First-principles data

| formula | space group | case | method | remark | harmonic average of the effective mass of holes over crystal directions [m₀] |
|---|---|---|---|---|---|
| AlTaN2O | P4mm, tetragonal | external pressure of 10 GPa | r2SCAN meta-GGA | doubtful | 1.141 |